- orthorhombic ZnGeN2 in Pna21, +1.5% biaxial strain in the (001) plane: GGA-PBEsol static permittivity 11.1
- ordered PbSe0.5S0.25Te0.25 in Cmmm, #65: MACE-MPA-0 (machine-learned potential) volume 30.8 Å³/atom
- LiLu2RuO6 in P21/c, #14, uniaxial strain ε = -2.4% along [010]: r²SCAN (remark: without LO-TO splitting) top optical phonon 696 cm-1
- Pt2NiGa in P4/mmm, #123: r²SCAN volume 13.8 Å³/atom
- HfSi2GeO8 in Cmm2, #35: r²SCAN volume 9.3 Å³/atom
- NaLiAg2Sr2S4 in Cm: DFT-LDA (remark: doubtful: it includes the strain energy of another functional's geometry) energy of formation -1.33 eV/atom
- TiSHBr in R3m, #160: DFT-LDA volume 14.6 Å³/atom
- L10 VRh, cell parameters taken from VPt: r²SCAN net moment 0.03 μB/atom
- TaMnIrAl in F-43m, -0.75% uniaxial strain along [111]: r²SCAN50 volume 13.8 Å³/atom
- Pb4GeS3Se2 in I4mm, #107: optB88-vdW volume 28.4 Å³/atom
- ordered In0.75Al0.25As in R3m, #160: DFT-LDA (remark: doubtful: it includes the strain energy of another functional's geometry) energy of formation -0.25 eV/atom
- Cr3S2 in I4/mmm: BEEF-vdW energy of formation -0.21 eV/atom
- PbSc2RuO6 in R3: HSE computed band gap 1.38 eV
- Na2PbGeSe4 in Cm, #8, under biaxial strain of +2.25% in the (010) plane: r²SCAN (remark: without LO-TO splitting) top optical phonon 273 cm-1
- OsPd5 in Cmmm: GGA-PBEsol (remark: without LO-TO splitting) top optical phonon 231 cm-1
- EuSn2 in P-3m1, #164: r²SCAN (remark: doubtful: it relaxed to a cell whose proportions differ from the given one's by over 8%) net moment 2.34 μB/atom